According to DFT (PBEsol), the N(Cr)⁰ defect in Z-phase NbCrN (24-atom cell, chemical potentials of the pure elements) has a formation energy E_f of 1.65 eV.
According to r²SCAN+D3(BJ), the V(Ti)⁰ defect in TiBr₂I in Ama2, orthorhombic (32-atom cell, chemical potentials of the pure elements) (remark: doubtful: it includes the strain energy of another functional's geometry) has a formation energy E_f of 2.37 eV.
According to r2SCAN meta-GGA, the V(Zn)⁰ defect (next to 2 Au, 8 Ni and 2 Zn) in Ni₆AuZn₅ in P2/m, monoclinic (24-atom cell, chemical potentials of the pure elements) has a formation energy E_f of 2.17 eV.
According to HSE06 hybrid DFT, the As(Al)⁰ defect (site 1 of 4) in GaAl₇As₈ in Amm2, orthorhombic (64-atom cell, chemical potentials of the pure elements) (remark: doubtful: it includes the strain energy of another functional's geometry) has a formation energy E_f of 2.79 eV.